compound	space group	system	functional	result
MgBe2P2	P-3m1	(10-11) surface	DFT-r2SCAN	surface energy 0.60 J/m2
La4Bi3	I-43d	-	DFT-r2SCAN	energy of formation -1.12 eV/atom
Ag₂HgGeSeS₃	Cm	-	DFT-r2SCAN	energy of formation -0.28 eV/atom
InSb3Se6	P21/m	-	r2SCAN+rVV10	density 5.71 g/cm³; energy above competing phases 94 meV/atom; cohesive energy 3.00 eV/atom